Computed values

Rb2Pt(CN)4 [Imma] by r2SCAN -> magnetization M 0.00 μB/atom
silver gallium selenide (AgGa5Se8) [P-42m, no. 111] by r2SCAN+rVV10 -> magnetization M 0.00 μB/atom
iron aluminum silicide (Fe5Al4Si) [P4/mmm, no. 123] by r2SCAN (remark: the magnetic order is undecided) -> magnetization M 0.27 μB/atom
Nb2Au3 [I4/mmm] by r2SCAN -> magnetization M 0.00 μB/atom
Pb3(AsO4)2 [P21/c, no. 14] by r2SCAN -> magnetization M 0.00 μB/atom
La2Si3O9 [P63/m] by r2SCAN+rVV10 -> magnetization M 0.00 μB/atom
strontium zirconium titanium oxide (Sr4Zr3TiO12) [P-1, no. 2] by r2SCAN -> magnetization M 0.00 μB/atom
intermetallic Zr5Zn39 [C2/m, no. 12] by r2SCAN -> magnetization M 0.00 μB/atom
Sb3TeS2 [P-3m1, no. 164] by r2SCAN+D4 -> magnetization M 0.00 μB/atom
strontium iridium oxide (SrIrO4) [C2/c, no. 15] by r2SCAN -> magnetization M 0.00 μB/atom
neodymium indium telluride (Nd2InTe) [Cmcm, no. 63] by r2SCAN (remark: 4f moments left out) -> magnetization M 0.00 μB/atom
Y3Pd(PO4)4 [P1, no. 1] by r2SCAN (remark: the magnetic order is undecided) -> magnetization M 0.04 μB/atom
calcium yttrium telluride (CaY2Te3) [P-3m1, no. 164] by r2SCAN+rVV10 -> magnetization M 0.00 μB/atom
intermetallic Tc2Fe7 [P-3m1, no. 164] by r2SCAN (remark: the magnetic order is undecided) -> magnetization M 1.90 μB/atom
Ag2MgGaF7 weberite by r2SCAN -> magnetization M 0.00 μB/atom
ZnNiSi2O6 [C2/c, no. 15] by r2SCAN+rVV10 (remark: the magnetic order is undecided) -> magnetization M 0.20 μB/atom